Computed values

| crystal | case | theory | remark | defect segregation energy with respect to bulk NiAl (negative = bound) [eV] |
|---|---|---|---|---|
| diffusion of the Al self-interstitial along the coincidence interface of NiAl(110) with Si-terminated 3C-SiC(111) | matched at 10:14 surface cells, rotated by 10.9°, SiC strained by 1.4% and -0.6% | RPBE | the same calculation in r2SCAN missed its lab check; an idealized interface; the defect's lowest form includes an antisite, and might come apart | -3.44 |
| diffusion of the Ni self-interstitial along the Σ7 (321)[-111] symmetric tilt grain boundary in CsCl-type NiAl | - | r²SCAN | not checked against measurements | -3.33 |
| diffusion of the Ni self-interstitial along the coincidence interface of NiAl(110) with Ru(0001) | matched at 8:15 surface cells, rotated by 30°, Ru strained by -0.2% and -2.2% | GGA-PBEsol | the same calculation in r2SCAN missed its lab check; an idealized interface | -1.98 |